Calculated properties

At the PBE0-D3(BJ)//ωB97X-D3(BJ) level, the gas-phase protolysis B(CH3)3 + HCOOH → B(CH3)2(OCHO) + CH4 shows an enthalpy of reaction at 298 K of -104.0 kJ/mol.
At the ωB97X-D3(BJ) level, the ligand redistribution MoO2Br2(g) + Al(CH3)3(g) → MoO2(CH3)Br(g) + Al(CH3)2Br(g) shows a ΔS_rxn at 298 K and 1 bar of 11.9 J/(mol K) and a ΔZPE of reaction of 2.2 kJ/mol.
According to r²SCAN+rVV10, a rutile TiO2 supercell (8 formula units) with 3 Te substituting for Ti (space group C2, single quasi-random configuration, relaxed stress-free cell) (remark: not checked against measurements) has an effective number of nearest neighbors around Te of 3.9, a largest tellurium shift from the ideal position of 0.20 angstrom and a largest oxygen shift from the ideal position of 0.48 angstrom.
According to r²SCAN on r²SCAN+rVV10 geometries, the reaction Zr-O + H2O → Zr-OH + H-O of one molecule with one Zr-O bond in ZrSiO4 glass (scission of one typical 1.99 Å bond, first shell of attacked Zr: 8 O, of departing O: 1 Si + 1 Zr, O-centered angle involving this bond 160°) (remark: barely checked against measurements; a learned potential made the glass; other bonds change too; probably about 0.2 eV too low, to judge by coupled cluster on molecules; the search is unsure in glasses with a metal; includes the molecule's move from another atom, where it may react more easily; the attacked bond doesn't fully break; a higher saddle may lie on the way) has an E_TS − E(lowest state of the molecule beside the bond) of 2.51 eV.
According to HSE, a complex of a substitutional aluminum dopant and the carbon interstitial in Si (charge 0, spin 1/2, about C2v symmetry, nucleus: Si with 4 Si at 2.33 to 2.36 Å, 3.24 Å from the atom with the most spin, mean of 4 alike) (remark: the isotropic part lacks core polarization) has a ²⁹Si A-tensor principal component of least magnitude of -29.7 MHz, a ²⁹Si principal hyperfine coupling constant (intermediate in magnitude) of -30.7 MHz and a ²⁹Si HF tensor principal value A_ii (largest in magnitude) of -43.3 MHz.
At the r²SCAN+rVV10 level, a lone aluminum (Al) atom on free-standing pristine graphene, lattice stretched 4% in both in-plane directions (adsorption site, 72-atom periodic sheet) shows a work function of the atom-bearing side of 3.85 eV.
At the HSE level, V_O + N near the interface of a-Al2O3 on bixbyite In2O3(001) (7.3 Å from interface 1, on the bixbyite In2O3 side) (remark: one site in one model) shows a total spin magnetization in charge state +3 of 2 μ_B, a d_min of the N atom (bond to O, q = +3) of 1.249 angstrom, a Q(N) from IAO analysis, charge state +3 of -0.06 e and a Hirshfeld spin moment of the N atom carrying the most spin, charge state +3 of 1.10 μ_B.
According to ωB97X-D3(BJ), gaseous RhCp(CNMe) (name: (cyclopentadienyl)(methyl isocyanide)rhodium) (remark: a ground state's spin is unsure) has a net Hirshfeld charge on the Rh atom of 0.15 e, a sum of Hirshfeld atomic charges over the C5H5 ligand of -0.22 e, a Hirshfeld charge on the methyl isocyanide ligand of 0.07 e, a Hirshfeld spin population on the Rh atom of 1.52, a Hirshfeld spin population on the Cp ligand of 0.36 and a Hirshfeld spin population on the methyl isocyanide ligand of 0.12.
At the GGA-PBEsol level, Mg-doped polar orthorhombic Hf0.5Zr0.5O2 (Pca2₁) with Mg on 3.12% of cation sites and charge-compensating vacancies on 1.56% of O sites (film orientation (111), biaxial strain +3%, alloy model: one Zr16Hf15MgO63 SQS, domain state: single, tensor axes: 1 = long axis, 3 = P direction from the fluorite reference) (remark: not checked against measurements) shows an elastic tensor component C11 of 214 GPa, an elastic tensor component C22 of 345 GPa, an elastic tensor component C33 of 352 GPa, an elastic tensor component C23 of 102 GPa, an elastic tensor component C13 of 52 GPa and an elastic tensor component C12 of 72 GPa.
At the RPBE//rev-vdW-DF2 level, Ni(cyclo[CCHCHCHCH])(CH2CHCH2) adsorbed on Ni-terminated δ-Ni2Si(100) (axes b < a < c) (remark: the same calculation in rev-vdW-DF2 missed its lab check) shows a formation energy referenced to solid Ni and gas-phase CH4 and H2 of 9.64 eV.
At the HSE06-D3(BJ)//r²SCAN+rVV10 level, the reaction O-SiMe2(NMe2)* + H2O + H2O → O-SiMe2(OH)* + HNMe2 + H2O (co-reactant's ligand exchange; following O-H* + SiMe2(NMe2)2 → O-SiMe2(NMe2)* + HNMe2; the grafted Si is bonded to one O of the surface) on α-cristobalite SiO2(101) with 4.9 single silanols per nm² (1.63 nm² cell) (remark: r2SCAN+rVV10 missed its lab check on barriers) shows an activation energy with respect to the adsorbed reactant of 0.84 eV, a transition-state energy relative to the separated reactants of 0.06 eV, a reverse barrier height with respect to the products in their adsorbed state of 1.29 eV and an E_a,overall incl. desorption (largest energy increase from any state to a later one) of 0.94 eV.
According to PBE0-D3(BJ)//ωB97X-D3(BJ), the gas-phase dissociative electron attachment e⁻ + BeMe2 → BeMe + CH3⁻ (remark: not checked against measurements) has a thermochemical reaction threshold ΔE(0 K) of 3.92 eV.
According to optB88-vdW//rev-vdW-DF2, the reaction cyclo[CH(Si)CHCHCHCH]* → (Cp)* + Si* on Si-terminated NiSi2(111) (remark: the same calculation in rev-vdW-DF2 missed its lab check) has an intrinsic activation energy of the surface step, from the adsorbed reactant of 0.81 eV.
According to GGA-PBEsol, the vacancy-mediated Os self-diffusion jump in cubic OsSi (Pm-3m) (jump distance 2.94 Å, fractional displacement (1, 0, 0)) (remark: not checked against measurements) has a migration barrier of 4.53 eV.
According to LDA, polar orthorhombic (Pca2_1) Hf0.5Zr0.5O2, Y on 6.25% of cation sites, Gd on 6.25% of cation sites, compensating O vacancies on 3.12% of O sites (0 GPa, Hf14Zr14Y2Gd2O62 quasirandom supercell, single configuration, single domain, 1-axis on the long axis, 3-axis on the polarization vector as defined from cubic fluorite) (remark: not checked against measurements) has a piezoelectric tensor element e33 of -0.87 C m⁻², a piezoelectric tensor element e31 of 0.45 C m⁻², a piezoelectric tensor element e32 of -1.11 C m⁻², a piezoelectric tensor element e15 of 0.29 C m⁻² and a piezoelectric tensor element e24 of 0.90 C m⁻².
At the HSE06 on r²SCAN geometries level, an O atom (bonded to 2 In and 1 Ga; 2.83 Å from the defect) at an O vacancy holding one H (charge +1; as H on metal; the missing O was bonded to 3 In and 1 Zn; nearest metals In at 1.9 Å, In at 2.5 Å, Zn at 2.6 Å, In at 2.7 Å and In at 3.3 Å) in amorphous In-Ga-Zn oxide (In:Ga:Zn = 2:1:1) (remark: such values missed their lab check; a learned potential made the glass; includes a lasting rearrangement of the glass) shows a ¹⁷O quadrupole coupling C_Q (eQV_zz/h) of 3.98 MHz.
According to r²SCAN, cubic RuAl (Pm-3m) (pure shear stress on the (123) plane in the [11-1] direction) (remark: run without spin, though a magnetic state lies lower at the highest stress; past the first instability in r2SCAN) has a strain along the plane normal under 21% shear of 2.9 %, a strain along the plane normal under 24.5% shear of 4.4 %, a strain along the plane normal under 26% shear of 5.0 %, a strain along the plane normal under 28% shear of 6.0 % and a strain along the plane normal under 31.5% shear of 7.6 %.
At the r²SCAN level, Cd_Ir at the (111) intrinsic stacking fault in cubic Ir (Fm-3m) (remark: not checked against measurements) shows an E_seg at the site nearest the fault plane, negative for binding of -0.327 eV.
According to GGA-PBEsol, Zn-doped wurtzite GaN with 12.5% cation substitution and compensating N vacancies on 4.17% of N sites (0 GPa, Ga42Zn6N46 quasirandom supercell, single configuration) (remark: not checked against measurements) has a lattice parameter a of 3.201 angstrom and a lattice parameter c of 5.214 angstrom.
At the PBE0-D3(BJ)//ωB97X-D3(BJ) level, the gas-phase dissociation SnCl3(acac) → SnCl3 + acac (acac: acetylacetonato) (remark: not checked against measurements) shows a 0 K bond dissociation energy of 2.96 eV.
According to optB88-vdW//rev-vdW-DF2, TaCl5 adsorbed on the N termination of epsilon-TaN(10-11) (remark: the same calculation in rev-vdW-DF2 missed its lab check on binding energies) has a harmonic ΔG_ads at 200 °C, 10 Pa of -2.86 eV, a harmonic ΔG_ads at 300 °C, 10 Pa of -2.59 eV and a harmonic ΔG_ads at 400 °C, 10 Pa of -2.32 eV.
According to rev-vdW-DF2, atomic Si adlayer on Rh(111) (supercell area of 1.01 nm²) has a mean reaction energy per adsorbate for forming the adlayer from SiH4(g) and H2(g), at 13.9 nm⁻² of -1.07 eV and a mean reaction energy per adsorbate for forming the adlayer from SiH4(g) and H2(g), at 15.9 nm⁻² of -0.95 eV.
According to transition-state theory with Eckart tunneling on PW6B95-D3(BJ)//ωB97X-D3(BJ), the gas-phase abstraction Ir(acac)(CO)2 + H → Ir(CH3C(O)CHC(CH2)O)(CO)2 + H2 (acac: acetylacetonate) (remark: not checked against measurements) has a base-10 logarithm of the limiting high-pressure rate constant k_∞ in cm³ molecule⁻¹ s⁻¹ at 100 °C of -13.1, a base-10 logarithm of the limiting high-pressure rate constant k_∞ in cm³ molecule⁻¹ s⁻¹ at 200 °C of -12.6, a base-10 logarithm of the limiting high-pressure rate constant k_∞ in cm³ molecule⁻¹ s⁻¹ at 300 °C of -12.2 and a base-10 logarithm of the limiting high-pressure rate constant k_∞ in cm³ molecule⁻¹ s⁻¹ at 400 °C of -11.9.
According to HSE, a complex of germanium at the zirconium position and an oxygen vacancy in monoclinic ZrO2 (ground-state configuration in each charge state) (remark: not checked against measurements) has a lowest eigenvalue of the elastic dipole tensor in charge state +2, with the Fermi level at the VBM (positive for lattice expansion) of -11.6 eV, a middle of the three eigenvalues of the elastic dipole P, charge state q = +2, Fermi level pinned at the VBM, P > 0 for expansion of -6.5 eV and a largest eigenvalue of the defect force-dipole tensor at charge +2, with the Fermi level at the valence band edge (positive when the defect expands the lattice) of 7.5 eV.